DFT results

r2SCAN gives a Ga atom (bonded to 5 O; 2.56 Å from the defect) at an O vacancy (charge 0; the missing O was bonded to 1 In and 3 Ga; nearest metals Ga at 1.4 Å, In at 2.0 Å, Ga at 2.3 Å, Ga at 2.6 Å and Ga at 3.5 Å) in amorphous oxide with a metal composition of In:Ga:Zn = 1:2:1 (remark: such values missed their lab check; a learned potential made the glass) a quadrupole coupling C_Q of ⁷¹Ga of 14.4 MHz and a field-gradient asymmetry η of 0.73.

r2SCAN gives a Ga atom (bonded to 4 O at 1.81 to 1.88 Å) (the highest in coupling of 4 such) in gallium zinc oxide (amorphous, 5 Ga per 1 Zn) (defect-free quenched configuration #6) (remark: such values missed their lab check; a learned potential made the glass) a quadrupole coupling C_Q of ⁷¹Ga of 24.5 MHz and a field-gradient asymmetry η of 0.23.

LAK on r2SCAN geometries gives a Ga atom (bonded to 4 O; 2.49 Å from the defect) at interstitial H (charge -1; as H on metal; nearest metals Ga at 1.6 Å, Ga at 2.5 Å, Ga at 3.0 Å, Ga at 3.2 Å and Ga at 3.3 Å) in non-crystalline Ga2O3 (remark: such values missed their lab check; a learned potential made the glass; usually not the lowest form at this charge; includes a lasting rearrangement of the glass) a quadrupole coupling C_Q of ⁷¹Ga of -19.3 MHz.

HSE06 on r2SCAN geometries gives a Ga atom (bonded to 4 O; 3.04 Å from the defect) at interstitial H (charge -1; as a hydroxyl; nearest metals Ga at 2.3 Å, Zn at 2.4 Å, Zn at 2.6 Å, Zn at 2.7 Å and Zn at 2.9 Å) in amorphous Ga-Zn oxide (Ga:Zn = 1:1) (remark: such values missed their lab check; a learned potential made the glass; metals trap two of the electrons) a quadrupole coupling C_Q of ⁷¹Ga of 20.6 MHz.